Calculated properties

Task: estimate the r2SCAN meta-GGA result for a neutral Al monovacancy (V(Al)) in Fe₆AlSi (#123) (Al-rich).
Answer: defect formation energy (no ionic relaxation) 2.93 eV and change in total magnetic moment 0.7 Bohr magnetons

Q: What does r2SCAN meta-GGA give for a neutral H vacancy in K2Ru(SO4)2·6H2O (P21/c) (site 4e at 0.35 0.56 0.41, H-rich)?
A: The defect formation energy (no ionic relaxation) is 1.59 eV.

Task: estimate the r2SCAN meta-GGA result for a neutral Se vacancy in Mo15Se19 (R-3c) (site 12c at 0 0 0.05, Se-rich).
Answer: defect formation energy (no ionic relaxation) 2.77 eV and change in total magnetic moment 0.0 Bohr magnetons

Q: What does r2SCAN+rVV10 give for a neutral S monovacancy (V(S)) in ZrS₃ (#63) (site 8g at 0.2 0.91 0.25, S-rich)?
A: The defect formation energy (no ionic relaxation) is 1.32 eV and the change in total magnetic moment is 0.0 Bohr magnetons.